Computed values

## HfIr₂Zn (Fm3̄m), (110) facet, 4.4 Å film
vdW-DF3-opt2 results
work function: 4.63 eV

## BaThSb₂ (R3̄m)
MACE-MPA-0 (machine-learned potential) results
remark: without LO-TO splitting
highest zone-center phonon: 125 cm-1

## Ga₇N₂P₃As₂ (P1), S incorporated on the N sublattice (site 2 of 2), 1 in 4
optPBE-vdW results
remark: doubtful
substitution energy: -0.85 eV

## Au (R3̄m), (0001) facet, 7.1 Å film
optPBE-vdW results
theoretical band gap: 0.00 eV
lab value: bulk Au (phase not stated): band gap 0 eV (a metal, no gap)